Calculated properties

Calculations on a C atom (in C2H6Al; bonded to 3 H and Al; one of 2 alike) of reacted AlMe3 (split into C2H6Al (on O) and C2H6 (with CH3 from the slab, with no bond to the surface)) on OCH3-functionalized α-cristobalite SiO2(101) (4.9 groups/nm²) (coverage 0.61 per nm²) with r2SCAN ΔSCF on r2SCAN+rVV10 geometries (remark: not checked against measurements; other products may be lower) yield a chemical shift of the carbon 1s binding energy relative to carbon bound to 3 H and Al in vapour-phase trimethylaluminium of -1.84 eV, a C 1s core-level shift in the initial-state approximation, referenced to C bonded to 3 H and Al in gaseous Al(CH3)3 of -1.04 eV and a C 1s core-level shift, final-state (screening) term, referenced to C bound to 3 H and Al in gaseous Al(CH3)3 of -0.80 eV. Calculations on a C atom (in C3H8HfN; bonded to 3 H and C) of the adsorbed product of the step O-H* + (O)2Hf(NEtMe)2* → (O)3Hf(NEtMe)* + HNEtMe (earlier: Hf(NEtMe)4 binds at O-H and loses NEtMe as HNEtMe, then the grafted group loses NEtMe as HNEtMe to another O-H) on hydroxylated monoclinic HfO2(001) surface (7.6 bridging OH/nm²) (coverage 0.95 per nm²) with PBEsol ΔSCF on r2SCAN+rVV10 geometries (remark: not checked against measurements; the product may have lower forms) yield a shift in C 1s binding energy from that of C bonded to 3 H and another C in tetrakis(ethylmethylamino)hafnium vapour of -0.14 eV.